DFT results

rock-salt MgO with 1 Hf for Mg and 1 Mg vacancy in 16 formula units, lowest arrangement found, stress-free, space group I4/mmm, pseudocubic axes a ≤ b ≤ c by r²SCAN+rVV10 (remark: this method missed its lab check) => soft-mode frequency along the a axis 265 1/cm, frequency of the b-polarised soft phonon 265 1/cm, soft-mode wavenumber along c 290 1/cm, soft-mode share of the a-axis lattice permittivity 0.15, Δε_soft/ε_ion along b 0.15, soft-mode fraction of the ionic dielectric constant along c 0.41
perovskite SrHfO3 with 2 K for Sr and 1 O vacancy per 8 formula units, lowest arrangement found, stress-free, space group Pm, pseudocubic axes a ≤ b ≤ c by DFT-LDA (remark: the same calculation in r2SCAN+rVV10 missed its lab check) => soft-mode frequency along the a axis 76 1/cm, frequency of the b-polarised soft phonon 95 1/cm, soft-mode wavenumber along c 239 1/cm, soft-mode share of the a-axis lattice permittivity 0.12, Δε_soft/ε_ion along b 0.14, soft-mode fraction of the ionic dielectric constant along c 0.17
perovskite-type BaTiO3/CaTiO3 superlattice with (111) interfaces, 3 and 1 cation planes in turn, stress-free, space group P1, pseudocubic axes a ≤ b ≤ c by GGA-PBEsol (remark: the same calculation in r2SCAN+rVV10 missed its lab check; the cell is polar, so this may be a frozen ferroelectric's response) => soft-mode frequency along the a axis 81 1/cm, frequency of the b-polarised soft phonon 120 1/cm, soft-mode wavenumber along c 167 1/cm, soft-mode share of the a-axis lattice permittivity 0.46, Δε_soft/ε_ion along b 0.13, soft-mode fraction of the ionic dielectric constant along c 0.24
beryllium- and tungsten-doped TiO2 anatase (1 Be and 1 W in place of titanium in 16 formula units), lowest arrangement found, stress-free, space group P1, the ideal anatase cell's axes a ≤ b by DFT-LDA (remark: the same calculation in r2SCAN+rVV10 missed its lab check; the cell is polar, so this may be a frozen ferroelectric's response) => soft-mode frequency along the a axis 225 1/cm, frequency of the b-polarised soft phonon 247 1/cm, soft-mode wavenumber along c 328 1/cm, soft-mode share of the a-axis lattice permittivity 0.13, Δε_soft/ε_ion along b 0.12, soft-mode fraction of the ionic dielectric constant along c 0.20
anatase TiO2/HfO2 (100) superlattice, 2 and 1 cation planes in turn, stress-free, space group Imma, the ideal anatase cell's axes by GGA-PBEsol (remark: the same calculation in r2SCAN+rVV10 missed its lab check; functionals give different space groups) => soft-mode frequency along the a axis 151 1/cm, frequency of the b-polarised soft phonon 54 1/cm, soft-mode wavenumber along c 285 1/cm, soft-mode share of the a-axis lattice permittivity 0.15, Δε_soft/ε_ion along b 0.30, soft-mode fraction of the ionic dielectric constant along c 0.74
perovskite-type CaTiO3/CaZrO3 superlattice with (110) interfaces, 1 and 1 cation planes in turn, stress-free, space group P21/c, pseudocubic axes a ≤ b by DFT-LDA (remark: the same calculation in r2SCAN+rVV10 missed its lab check) => soft-mode frequency along the a axis 205 1/cm, frequency of the b-polarised soft phonon 205 1/cm, soft-mode wavenumber along c 129 1/cm, soft-mode share of the a-axis lattice permittivity 0.11, Δε_soft/ε_ion along b 0.40, soft-mode fraction of the ionic dielectric constant along c 0.19
perovskite-type BaZrO3 co-doped on the Zr sublattice with 1 Ga and 1 Ta per 8 formula units, lowest arrangement found, stress-free, space group P4/m, pseudocubic axes a ≤ b ≤ c by GGA-PBEsol (remark: the same calculation in r2SCAN+rVV10 missed its lab check) => soft-mode frequency along the a axis 107 1/cm, frequency of the b-polarised soft phonon 107 1/cm, soft-mode wavenumber along c 116 1/cm, soft-mode share of the a-axis lattice permittivity 0.11, Δε_soft/ε_ion along b 0.11, soft-mode fraction of the ionic dielectric constant along c 0.56
rutile TiO2 with 4 P for Ti and 1 Ti vacancy in 12 formula units, lowest arrangement found, stress-free, space group C2, the ideal rutile cell's axes a ≤ b by DFT-LDA (remark: the same calculation in r2SCAN+rVV10 missed its lab check; the rutile cell is partly reconstructed; undoped rutile TiO2 comes out much too soft) => soft-mode frequency along the a axis 197 1/cm, frequency of the b-polarised soft phonon 313 1/cm, soft-mode wavenumber along c 210 1/cm, soft-mode share of the a-axis lattice permittivity 0.11, Δε_soft/ε_ion along b 0.17, soft-mode fraction of the ionic dielectric constant along c 0.11